At the r2SCAN+rVV10 level, a (103)-oriented C11b PdZr2 surface shows a surface energy of 1.8 J m⁻². According to r2SCAN, a (0001) slab of lanthanum platinum phosphide (LaPtP) (P63/mmc, #194) has a surface energy of 1.5 J m⁻². At the r2SCAN level, the (100) surface of Rh3P2 (P-4m2) shows a surface energy of 1.6 J m⁻². According to r2SCAN+rVV10, a (211) slab of CaPt intermetallic (Pm-3m, #221) has a surface energy of 1.2 J m⁻². According to r2SCAN, the (01-11) surface of LaAl2Si2 (P-3m1) has a surface energy of 0.8 J m⁻². According to r2SCAN, a (103) slab of terbium iron silicide (TbFe2Si2) (I4/mmm, #139) has a surface energy of 1.6 J m⁻². At the PBE level, a (0001) slab of Sc5Ga3 intermetallic (P63/mcm, #193) shows a surface energy of 1.2 J m⁻². At the PBE level, a (110) slab of Ba2Bi intermetallic (I4/mmm, #139) (remark: perhaps lowered by a distortion) shows a surface energy of 0.3 J m⁻².